## Ca2AuMg (space group #123), constrained to the Ca2AuAg lattice
optPBE-vdW results
DOS near EF (about ±0.2 eV): 0.796 states/eV per atom
average electron speed at the Fermi level: 4.711 10⁵ m/s

## YAu3B2 (space group #191)
r2SCAN-L results
volume per atom: 16 Å³ per atom